Calculated properties

Compound	Space group	System	Theory	Calculated band gap [eV]
WGe5C6	C222	on the lattice of WSi5C6	DFT-HSE06	0.00